crystal, space group, system, theory, Fermi surface complexity factor at 600 K for an electron concentration of 10²⁰ cm⁻³, peak σS² along the most favorable axis relative to σS² along the least favorable axis at equal n-type doping (600 K), p-type Nv*K* at 600 K and a carrier density of 10²⁰ cm⁻³, ratio of the maximum p-type power factor along the best axis to the worst-axis power factor at the same carrier concentration and 600 K
Cu3K3As2, No. 166, "temperature: 600, doping: 20", r2SCAN, 5.0, 2.5, 1.8, 1.3